Computed values

At the r2SCAN+D3(BJ) level, Ti2V2SSe7 (P3m1) shows a theoretical band gap of 0.00 eV. At the AM05 level, InGaAl8As4Sb6 (Pm) (remark: doubtful: the gap is so narrow that the bands may be crossed or inverted) shows a theoretical band gap of 0.08 eV. At the DD-RSH-CAM level, C18H16N2O4 (P-1) shows a theoretical band gap of 4.85 eV. At the mBJ level, ZrTiGe2O8 (I-4) (ε_biax = +2.4% in the (001) plane, all other strains zero) shows a theoretical band gap of 3.32 eV.